{"formula": "In2Au3As5", "sg": "R3m", "xc": "HSE", "density of states within about 0.2 eV of the Fermi level [states/eV per atom]": 0.454}
{"formula": "scheelite-type calcium molybdenum oxide", "sg": "I4_1/a", "case": "+2% biaxial strain in the (110) plane", "xc": "r²SCAN", "lattice constant c [Å]": 11.61, "density [g/cm³]": 4.168, "mean distance to the nearest neighbour [Å]": 1.888, "shortest distance from Mo to its first shell of neighbours [Å]": 1.774, "longest distance from Mo to its first shell of neighbours [Å]": 1.782, "strain normal to the (110) plane [%]": -1.434, "observed": "unstrained CaMoO4 (I41/a): density 4.25 g/cm³; unstrained CaMoO4 (scheelite, I41/a): a = 5.226, c = 11.43 Å (298 K, X-ray diffraction)"}
{"formula": "Ta2W4Mo", "sg": "R-3m", "xc": "optPBE-vdW", "energy of formation [eV per atom]": -0.12}
{"formula": "Ga3BiSe4Te2", "sg": "Cm", "xc": "optB88-vdW", "remark": "doubtful: it includes the strain energy of another functional's geometry", "energy of formation [eV per atom]": -0.35}
{"formula": "Lu5In", "sg": "P4/mmm", "xc": "HSE", "density of states within about 0.2 eV of the Fermi level [states/eV per atom]": 1.107, "shear modulus (Hill average) [GPa]": 15.27, "Young's modulus (Hill average) [GPa]": 41.19, "elastic constant C11 [GPa]": 77.52, "elastic constant C12 [GPa]": 25.32, "elastic constant C13 [GPa]": 37.65}
{"formula": "D022 WNi3", "xc": "AM05", "density of states within about 0.2 eV of the Fermi level [states/eV per atom]": 0.676, "mean Fermi velocity [10⁵ m/s]": 3.134}
{"formula": "BaHfAs2O8", "sg": "C2/m", "case": "at 16 GPa", "xc": "HSE", "computed smallest direct gap [eV]": 5.714}
{"formula": "zinc-blende gallium monoarsenide", "sg": "F-43m", "case": "+1% biaxial strain in the (110) plane", "xc": "ωB97X", "computed band gap [eV]": 5.24, "observed": "unstrained GaAs (cubic, F-43m): band gap 1.42 eV (direct)"}
{"formula": "NaAlPH", "sg": "P63mc", "case": "at 7.5 GPa", "xc": "r²SCAN", "remark": "without LO-TO splitting", "top optical phonon [cm⁻¹]": 1794}
{"formula": "SrLaRh2N2", "sg": "P-4m2", "xc": "vdW-DF-cx", "density of states within about 0.2 eV of the Fermi level [states/eV per atom]": 0.356}
{"formula": "Ta5Rh", "sg": "Cmmm", "xc": "PET-OMat-S (machine-learned potential)", "energy of formation [eV per atom]": -0.19}
{"formula": "Cs4AuIBrCl", "sg": "P2/m", "xc": "GGA-PBEsol", "bulk modulus [GPa]": 12}